First-principles data

calcium ruthenium nitride Ca4RuN4 (P-1) by DFT (r2SCAN) -> Bader volume averaged over Ca sites 13.0 Å3, Bader volume averaged over Ru sites 16.7 Å3, Bader volume averaged over N sites 17.0 Å3
intermetallic TaV4W3 (Pmmm) by DFT (r2SCAN) -> Bader volume averaged over Ta sites 17.2 Å3, Bader volume averaged over V sites 10.7 Å3, Bader volume averaged over W sites 19.3 Å3